Within r²SCAN, BaMo₂O₆ in C2/m, monoclinic is found to have a ρ of 5.189 g/cm^3, an avg. NN distance r_NN of 1.968 Å, a lattice parameter a of 5.022 Å, a b of 9.036 Å, a lattice parameter c of 6.033 Å and a β angle of the conventional unit cell of 96.12 °.

Within GGA-PBEsol, a neutral P vacancy (site 1 of 2) in In3N2P in P3m1 (36-atom cell, from the pure elements) is found to have a formation energy E_f of 0.14 eV.

Within LAK, the point defect Ni_Cu in CuGa₅ in I4/mcm, tetragonal (1 out of 4) (remark: doubtful: it includes the strain energy of another functional's geometry) is found to have a substitutional energy of -1.01 eV.

Within HSE, HgMoNiIr in I4/mmm is found to have a ΔH_f of 0.07 eV/atom.

Within GGA-PBEsol, Gd substituting for Ba in scheelite-type BaWO4 in I41/a (1 in 4) is found to have a theoretical max. energy gap near E_F of 3.851 eV and a theoretical energy of the lowest unoccupied state relative to the highest occupied state of 0.000 eV.

A (110) slab of PtTa (film thickness ca. 9 Å, Miller–Bravais indices {11-22} in the underlying hexagonal lattice) was studied in GGA-PBEsol, where its average DOS within approximately ±0.2 eV of the Fermi level equals 0.790 states/eV per atom.

CGe₂Si₂ in Imm2, orthorhombic was studied in r²SCAN, where its average DOS within approximately ±0.2 eV of the Fermi level equals 0.069 states/eV per atom.

Within HSE, a (010) slab of Ag₆Au₂Sb (≈13-Å-thick layer with the outermost Ag substituted by Mg, indices in the ordered crystal's lattice basis) is found to have a theoretical bandgap of 0.00 eV.

Within PET-OMAD-S (machine-learned potential), PS₁₂Sb₇ in Pm, monoclinic (remark: doubtful: it includes the strain energy of another functional's geometry) is found to have an energy of mixing ΔE_mix (reference states: Sb₂S₃ and P₂S₃, both in space group Pnma) of 16.44 meV/atom.

A (112̄0) slab of CoRu₇ in P6̄m2, hexagonal (6.7 Å slab) was studied in N12, where its work function φ equals 4.18 eV.

Ge substituting for Si (next to 6 Sc and 3 Zr) in ScZrSi in P31m (1 in 18) was studied in GGA-PBEsol, where its substitutional energy equals -0.09 eV.

The (11-20) surface of Mg8Ag6Sn in R-3 (8.0 Å film) was studied in HSE (remark: doubtful), where its average DOS within approximately ±0.2 eV of the Fermi level equals 0.287 states/eV per atom.

A (112̄0) slab of Al₂Co₃Ti₂ in R3m, rhombohedral (5.5 Å slab) was studied in r²SCAN (remark: doubtful: the cells may differ in a second way, such as a distortion that only some of them made, so their differences needn't come from the stated change), where its work function φ equals 3.61 eV.

Within HSE12, the neutral point defect Pt_Ag in AgPt₃ in C2/m, monoclinic (supercell of 36 atoms) is found to have an average DOS within approximately ±0.4 eV of the Fermi level of 0.662 states/eV per atom.

Within GGA-PBEsol, a (1 1 0) slab of Ga₂SeSi in I4̄2d, tetragonal (6.0 Å slab) is found to have an electron affinity (EA) of 4.88 eV.

Within PET-MAD-S 1.6 (machine-learned potential), Al₃Nb₂Zn in P6₃/mmc, hexagonal (remark: without LO-TO splitting) is found to have a highest phonon wavenumber at q = 0 (without LO–TO splitting) of 543 1/cm.